Crystal  System  Theory  Remark  ΔBE(Ga 2p) relative to the Ga mean in the defect-free film [eV]
low-density a-InGaZnO4 (ρ = 5.24 g/cm³)  Ga atom (with a share of the trapped electrons; neighbours O at 1.81 and 1.94 Å; H at 1.82 Å; nearest metal In at 2.61 Å; 1.72 Å from the defect) at an O vacancy holding one H (charge -1; as H on metal; the missing O was bonded to 2 Ga and 1 Zn; nearest metals Ga at 1.7 Å, Ga at 1.8 Å, Zn at 3.1 Å, Zn at 3.3 Å and In at 3.4 Å)  r²SCAN ΔSCF  not checked against measurements; a learned potential made the glass; metals trap two of the electrons, and in HSE06 such forms are almost never as stable as charge +1; without the cell's charged background, about 0.2 eV higher per unit of positive charge  -0.03